compound & symmetry & system & measured & method & valence band maximum below the vacuum level [eV] \\
\hline
TlCuThSeS2 & Cmcm & (010) surface & - & r²SCAN & 4.5 \\
K$_4$Cu$_2$Te$_2$S & I-42m & (101) surface & - & r²SCAN & 2.1 \\
6H-BaTcO$_3$ & P6$_3$/mmc & (21-30) surface & - & r²SCAN & 3.4 \\
chalcostibite CuSbS$_2$ & - & (001) surface & CuSbS2 (Pnma): ionisation energy 4.98 eV (thermally treated, after in vacuo surface cleaning, residual Na and oxide, XPS) & r2SCAN+rVV10 & 4.4 \\
Sc2GeSe4 & R-3m & (0001) surface & - & r2SCAN+rVV10 & 6.2 \\
Mg$_2$CdTe$_3$ & Cmc2$_1$ & (110) surface & - & r2SCAN+rVV10 & 6.0 \\
Ag10Si4O13 & P-1 & (001) surface & - & r²SCAN & 5.6 \\
Na$_2$SnGeP$_2$ & Pm & (010) surface & - & r2SCAN+rVV10 & 3.9 \\
Al$_4$GeSe$_2$ & R-3m & (0001) surface & - & r²SCAN & 4.6 \\
NaLaTi2O6 & Cmmm & (001) surface & - & r²SCAN & 5.7 \\
wurtzite InSb & - & (10-10) surface & InSb (F-43m): ionisation energy 4.77 eV (photothreshold) & r2SCAN+rVV10 & 4.7 \\
Al$_4$Sb$_2$Te$_3$ & Imm2 & (110) surface & - & r2SCAN+rVV10 & 5.6 \\
Ga$_2$(CN$_2$)$_3$ & R-3c & (01-12) surface & - & r²SCAN & 6.7 \\
ordered In$_{0.5}$Al$_{0.5}$Se & Pnma & (001) surface & - & r2SCAN+rVV10 & 4.8 \\
La$_2$AlRhO$_6$ & P2$_1$/m & (121) surface & - & r²SCAN & 5.1 \\
CaB$_5$O$_7$F$_3$ & Cmc2$_1$ & (010) surface & - & r²SCAN & 8.9 \\
Lu$_2$YN$_3$ & Immm & (103) surface & - & r²SCAN & 3.3 \\
Al$_3$BN$_4$ & Cm & (010) surface & - & r2SCAN+rVV10 & 5.5 \\
GaVSiO5 & Pnma & (010) surface & - & r²SCAN & 6.5 \\
KLa$_4$AlTiTa$_4$O$_{20}$ & P-1 & (001) surface & - & r²SCAN & 7.0 \\
SnCl$_4$ & P2$_1$/c & (10-2) surface & - & r2SCAN+rVV10 & 8.3 \\
BaCa$_2$Te$_3$ & P-3m1 & (01-14) surface & - & r2SCAN+rVV10 & 4.6 \\
HgZn$_3$Si$_4$As$_8$ & P222$_1$ & (110) surface & - & r²SCAN & 5.2 \\
Ba2SrIn2O6 & I4/mmm & (001) surface & - & r²SCAN & 4.2 \\
Ga$_2$O$_3$ & P-3 & (0001) surface & - & r2SCAN+rVV10 & 8.7 \\
AcTaO4 & C2/c & (010) surface & - & r2SCAN+rVV10 & 6.7 \\
Gd2Zr2O7 & Ama2 & (110) surface & - & r²SCAN & 6.1 \\
Cd$_2$OSe & I-42d & (102) surface & - & r²SCAN & 5.8 \\
LiAlGe$_2$P$_4$ & I-4 & (100) surface & - & r²SCAN & 5.0 \\
Ga20Sn4TeO40 & C2/m & (20-1) surface & - & r²SCAN & 7.3 \\
GeSeS & P2$_1$/c & (100) surface & - & r2SCAN+rVV10 & 6.4 \\
HgV$_2$O$_6$ & C2/m & (201) surface & - & r2SCAN+rVV10 & 7.8 \\